Q: What does r²SCAN+SOC give for Au3Cu8 (space group C2/m) (remark: doubtful: it includes the strain energy of another functional's geometry)?
A: The formation energy is -0.05 eV per atom.

Task: estimate the optB86b-vdW result for In3 Ir2 (space group P-3m1, #164) (remark: doubtful: it includes the strain energy of another functional's geometry).
Answer: formation energy -0.10 eV per atom